formula  space group  system  theory  remark  result
α-cristobalite SiO2(101) with 2.4 OSiMe3 and 2.4 OH per nm²  -  Si atom (in a molecule with no bond to the surface; bonded to H and 3 N) of intact adsorbed SiH(NMe2)3, coverage 0.61 per nm²  r2SCAN+rVV10  one of several forms of this termination  bond length Si-H 1.48 Å; shortest bond length Si-N 1.70 Å; longest bond length Si-N 1.76 Å; height above the adsorbate-free surface's top heavy atom 0.4 Å
iridium monosilicide (IrSi)  Pnma  bound He–vacancy pair, with the vacancy on the Ir site,, He with 6 Si and 4 Ir neighbors  r²SCAN  not checked against measurements  binding energy of interstitial He to the vacancy (positive if they attract, without zero-point energy) 1.91 eV; binding energy of interstitial He to the vacancy (positive if they attract, with zero-point energy) 1.95 eV
Mn at the (21-31) twin boundary in hcp Ru  -  substituting for Ru, 3.21 solute atoms per nm²  LDA  -  magnetic moment of the Mn solute 1.77 μB
interstitial hydrogen near the interface between amorphous La2O3 and the underlying amorphous SiO2  -  4.0 Å from interface 1 in a-La2O3, coordinated by 1 La and 1 O in the +1 charge state and by 3 La in the -1 charge state  r²SCAN  one site in one model; includes a wider rearrangement of the stack; the same calculation in HSE06 missed its lab check  transition level above valence band of amorphous La2O3 (+1/-1) 2.60 eV
C  Fd-3m  Mg on C's site, neutral, 2 unpaired electrons, 1e20 defects/cm³  PBEsol (partly with r2SCAN force constants) + T-matrix and Boltzmann transport  the same calculation in r2SCAN missed its lab check; leaves out scattering by the defect's spin or reorientation; rough, as its spin state depends on the k-points; sensitive to a small gap between the defect's levels  mean phonon-defect scattering rate from the force-constant change alone (4 THz) 60 ns⁻¹; mean phonon-defect scattering rate from the force-constant change alone (6 THz) 420 ns⁻¹; mean phonon-defect scattering rate from the force-constant change alone (8 THz) 140 ns⁻¹; mean phonon-defect scattering rate from the force-constant change alone (12 THz) 320 ns⁻¹; mean phonon-defect scattering rate from the force-constant change alone (16 THz) 230 ns⁻¹; mean phonon-defect scattering rate from the force-constant change alone (24 THz) 160 ns⁻¹
zinc-blende gallium phosphide  F-43m  gallium vacancy (VGa), spin state with total moment 3 μB for defect charge 0 and 2 μB for defect charge -1  DD-r2SCAN  the spin is unsure  transition level above valence band (0/-1) 0.57 eV; transition level below conduction band (0/-1) 1.78 eV
the reaction Mo(PhMe)2* + O* → Mo(cyclo[C(CH2)CHCHCHCHCH])(PhMe)* + OH* on Mo(110)  -  -  harmonic transition-state theory on rev-vdW-DF2  this method missed its lab check on barriers; an adsorbate's ring lies on the surface, and has nearly left its metal  log10 of the backward rate constant in s⁻¹ (300 °C, per site at unit coverages) -18.2
Zn_6 cluster on the clean RuAl(110) surface  -  lowest-energy geometry found, no chemical reaction with the support  r2SCAN+rVV10  this method missed its lab check; a larger cell may hold a lower, longer shape; the program warned about an electronic state; the slab's magnetism may be an artefact  binding energy per atom against isolated adatoms (positive if bound) 0.20 eV; energy to detach one atom as an isolated adatom 0.33 eV; energy per atom relative to the bulk metal -0.50 eV; binding energy per atom against free atoms (positive if bound) 2.19 eV; energy to split into adsorbed clusters of 4 and 2 atoms 0.45 eV; energy to split into adsorbed clusters of 3 and 3 atoms 0.02 eV
Pca2₁ Hf0.5Zr0.5O2  -  epitaxial constraint: polar phase (101), biaxial strain -2%, orientation of lowest energy for this phase, 1 SQS, Hf16Zr16O64  r2SCAN+rVV10  -  mean Bader charge of Hf 2.73 e; mean Bader charge of Zr 2.69 e; mean Bader charge of O -1.35 e
Ir–ring bond cleavage in adsorbed Ir(cyclo[C(CH2CH2)CHCHCHCH]) on Ir(100), giving Ir* and cyclo[C(CH2CH2)CHCHCHCH]*  -  -  harmonic transition-state theory on rev-vdW-DF2  this method missed its lab check on barriers; an adsorbate's ring lies on the surface, and has nearly left its metal; the surface itself rearranges; the barrier may be far too high, as the path may not begin at the reactant's lowest pose; only an estimate, as no saddle converged  log10 of the forward rate constant in s⁻¹ (200 °C) 4.9; log10 of the forward rate constant in s⁻¹ (300 °C) 6.2; log10 of the forward rate constant in s⁻¹ (400 °C) 7.1
CuAu-I ordered InGaAs2  -  vacancy-sulfur pair (VGa–SAs), In and Ga in alternate (001) planes (the real alloy is mostly random), charge -2, Cs symmetry, atom: the defect's S, with 1 Ga and 2 In as neighbours  r²SCAN  -  single-atom (Einstein) wavenumber (stiffest axis, with all other atoms held) 269 cm-1; single-atom (Einstein) wavenumber (middle axis, with all other atoms held) 266 cm-1; single-atom (Einstein) wavenumber (softest axis, with all other atoms held) 164 cm-1
amorphous SiO2 on β-Ga2O3(001)  -  O atom (bonded to 1 Si at 1.64 Å and 2 Ga at 1.94 to 1.96 Å; 0.6 Å into the β-Ga2O3 from the interface) in a stack  PBEsol ΔSCF on HSE06 geometries  atoms' shifts narrowly missed their lab check; one small model of the interface  core-level O 1s binding-energy shift (relative to the mean line inside the β-Ga2O3) 0.33 eV; initial-state part of the O 1s shift (relative to the mean line inside the β-Ga2O3) -0.22 eV; final-state (screening) part of the O 1s shift (relative to the mean line inside the β-Ga2O3) 0.55 eV
a-LaAlO3  -  reaction Al-O + H2 → Al-H + H-O of one molecule with one Al-O bond, at one 1.78 Å bond chosen for a low-energy saddle point, where the Al under attack has 4 O neighbours and the leaving O has 3 Al and 1 La, its other bonds lying at 91°, 92° and 175° to this one  r2SCAN+rVV10  a learned potential made the glass  zero-point correction to the energy of the molecule beside the bond before it reacts (relative to the free gas and the empty glass) 0.11 eV
polar orthorhombic hafnium oxide  Pca21  tantalum-scandium pair (TaHf–ScHf), charge -1, spin 1/2, about C1 symmetry, nucleus: O with 1 Ta at 2.13 Å and 3 Hf at 2.13 to 2.24 Å, 2.13 Å from the atom with the most spin  HSE  the electron may be partly the host's own  principal ¹⁷O hyperfine value (smallest in size) 4.35 MHz; principal ¹⁷O hyperfine value (middle in size) 5.32 MHz; principal ¹⁷O hyperfine value (largest in size) -6.02 MHz; core-polarization part of the isotropic ¹⁷O hyperfine coupling 1.42 MHz
wurtzite GaN  P63mc  B on Ga's site next to In on Ga's site, charge +1, spin 1/2, about C1 symmetry, nucleus: N with 3 Ga at 1.93 Å, with the most spin  HSE  -  net p spin on the atom (in its PAW sphere) 0.525 electrons
third transition state for neutral hydrolysis of the Si-Ge bond of SiF3-Ge(SiH3)3, a cluster model of SiGe, in pure water  -  3 further explicit waters, in pure water, associative path; at this point: H transfer  B3LYP-D4/C-PCM  -  Si-Ge distance (bond to the leaving group) 4.891 Å; magnitude of the imaginary frequency 765 cm-1